Simulation summary

Formula & Space group & System & Theory & Remark & Result \\
\hline
PuSi2 & P6/mmm & - & HISS & not the ground state & density of states within about 0.2 eV of the Fermi energy 0.558 states/eV per atom; spin polarization near the Fermi level 3.75 %; largest local magnetic moment (spin contribution) 4.737 μ_B \\
intermetallic Pd$_2$CuGa & P4/mmm, #123 & +1.6% isotropic strain within the (001) plane & DFT-PBEsol & - & density of states within about 0.2 eV of the Fermi energy 0.195 states/eV per atom; average Fermi velocity 6.459 10⁵ m/s; strain energy per atom 3.534 meV/atom; ⟨σ$_∥$⟩ (tension positive) 2.590 GPa \\
lutetium copper phosphide LuCuP$_2$ & P4/nmm, #129 & - & SG4 & - & density of states within about 0.2 eV of the Fermi energy 0.192 states/eV per atom \\
intermetallic CrFe$_2$Ru & I4/mmm, #139 & - & DFT (LDA) & - & density of states within about 0.2 eV of the Fermi energy 1.227 states/eV per atom; average Fermi velocity 3.246 10⁵ m/s; spin polarization near the Fermi level -27.00 %; largest local magnetic moment (spin contribution) 0.628 μ_B \\
Co5Al & P-62m & at 4 GPa & DFT-PBEsol & - & density of states within about 0.2 eV of the Fermi energy 1.267 states/eV per atom; spin polarization near the Fermi level -63.01 %; largest local magnetic moment (spin contribution) 1.364 μ_B; magnetocrystalline anisotropy energy (positive for an easy axis) 0.000 meV/atom; magnetocrystalline anisotropy energy per unit volume (positive values favor an easy axis) 0.001 MJ/m³; μ$_{orb}$ of the most magnetic element 0.064 μ_B \\
B2 ScCu & Pm$\bar{3}$m, #221 & - & DFT-r2SCAN & - & density of states within about 0.2 eV of the Fermi energy 0.634 states/eV per atom; average Fermi velocity 5.409 10⁵ m/s; G$_H$ 42.77 GPa; Young's modulus (Voigt–Reuss–Hill average) 111.5 GPa; stiffness matrix element C11 139.1 GPa; stiffness matrix element C12 72.61 GPa \\
intermetallic RhAg$_3$Pd$_2$ & P4/mmm, #123 & - & TPSS & - & density of states within about 0.2 eV of the Fermi energy 0.779 states/eV per atom; spin polarization near the Fermi level -38.26 %; largest local magnetic moment (spin contribution) 0.816 μ_B \\
potassium titanium nitride K$_2$TiN$_2$ & P$\bar{3}$m1, #164 & -2.4% isotropic strain within the (0001) plane & optB86b-vdW & - & density of states within about 0.2 eV of the Fermi energy 0.426 states/eV per atom \\
intermetallic VAl$_2$ & I4/mmm, #139 & - & DFT-PBEsol & not the ground state & density of states within about 0.2 eV of the Fermi energy 0.962 states/eV per atom; average Fermi velocity 2.702 10⁵ m/s; spin polarization near the Fermi level 23.29 %; largest local magnetic moment (spin contribution) 0.507 μ_B \\
In3BN2P2 & P3m1 & - & DFT-PBEsol & - & density of states within about 0.2 eV of the Fermi energy 0.110 states/eV per atom \\
magnesium indium phosphide MgIn$_2$P$_2$ & P6$_3$/mmc, #194 & - & DFT-r2SCAN & - & density of states within about 0.2 eV of the Fermi energy 0.036 states/eV per atom; G$_H$ 35.17 GPa; Young's modulus (Voigt–Reuss–Hill average) 89.01 GPa; stiffness matrix element C11 116.4 GPa; stiffness matrix element C12 38.40 GPa; stiffness matrix element C13 31.37 GPa \\
magnesium copper tungsten nitride MgCu$_2$WN$_4$ & I$\bar{4}$2m, #121 & +3% uniaxial deformation along [100] & DFT-PBEsol & - & density of states within about 0.2 eV of the Fermi energy 0.715 states/eV per atom; strain energy per atom 2.742 meV/atom; uniaxial stress (+ tensile, − compressive) 2.497 GPa \\
intermetallic Ca$_2$Cu$_3$Zn & R$\bar{3}$m, #166 & - & DFT (LDA) & - & density of states within about 0.2 eV of the Fermi energy 0.491 states/eV per atom \\
TaN & P-62m & +1.2% shear strain between [1-100] and [11-20] & DFT-r2SCAN & - & density of states within about 0.2 eV of the Fermi energy 0.087 states/eV per atom; strain energy per atom 0.871 meV/atom; shearing stress 2.040 GPa \\
Hf3Zr2N4 & C2/m & +2.4% biaxial strain in the (001) plane, other dimensions held & DFT-PBEsol & - & density of states within about 0.2 eV of the Fermi energy 0.420 states/eV per atom; strain energy per atom 23.64 meV/atom; ⟨σ$_∥$⟩ (tension positive) 11.76 GPa \\
Y$_4$SeS$_2$ & R$\bar{3}$m, #166 & - & DFT-HSE06 & - & density of states within about 0.2 eV of the Fermi energy 0.373 states/eV per atom \\
intermetallic MoNi$_3$ & P6$_3$/mmc, #194 & - & TM & - & density of states within about 0.2 eV of the Fermi energy 1.045 states/eV per atom \\
intermetallic Hf$_3$Zr$_3$VBi$_2$ & P$\bar{6}$2m, #189 & - & HSE12 & - & density of states within about 0.2 eV of the Fermi energy 0.587 states/eV per atom \\
intermetallic Sr$_2$Ni$_6$Sn & C2/m, #12 & - & r2SCAN+SOC & - & density of states within about 0.2 eV of the Fermi energy 0.856 states/eV per atom \\
Ag5Zn3 & P2/m & - & DFT-PBEsol & - & density of states within about 0.2 eV of the Fermi energy 0.243 states/eV per atom; G$_H$ 32.91 GPa; Young's modulus (Voigt–Reuss–Hill average) 90.07 GPa; isotropic Poisson ratio (VRH) 0.368; polycrystalline longitudinal elastic wave velocity v$_l$ 4.015 km s⁻¹; polycrystalline shear wave velocity 1.832 km s⁻¹ \\
intermetallic Co$_4$NiCu & P$\bar{6}$, #174 & - & vdW-DF2 & - & density of states within about 0.2 eV of the Fermi energy 1.017 states/eV per atom; spin polarization near the Fermi level -71.02 %; largest local magnetic moment (spin contribution) 1.587 μ_B; magnetocrystalline anisotropy energy (positive for an easy axis) 0.036 meV/atom; magnetocrystalline anisotropy energy per unit volume (positive values favor an easy axis) 0.544 MJ/m³; μ$_{orb}$ of the most magnetic element 0.067 μ_B \\
Ca2Pd3AgGa4 & P-4m2 & +1% biaxial strain in the (001) plane & DFT-PBEsol & - & density of states within about 0.2 eV of the Fermi energy 0.524 states/eV per atom; ⟨σ$_∥$⟩ (tension positive) 0.499 GPa \\
barium rhodium phosphide Ba$_4$RhP & C2/m, #12 & -0.8% isotropic strain within the (001) plane & DFT-r2SCAN & - & density of states within about 0.2 eV of the Fermi energy 0.626 states/eV per atom; strain energy per atom 0.648 meV/atom; ⟨σ$_∥$⟩ (tension positive) -0.176 GPa \\
PbIn2O4 & R-3m & - & rev-vdW-DF2 & - & density of states within about 0.2 eV of the Fermi energy 0.150 states/eV per atom \\